Computed values

Calculations on the (110) surface of Au (gold) (space group C2/m) (9.9 Å slab) with HSE yield a density of states within about 0.4 eV of the Fermi level of 0.270 states/eV per atom.

With GGA-PBEsol, we obtain for a neutral vacancy on the vanadium sublattice (v$_{V}$) (site 2 of 2) in TiV$_2$MoN$_4$ (space group P3m1) (32-atom supercell, referenced to the pure elements) a formation energy of 2.91 eV.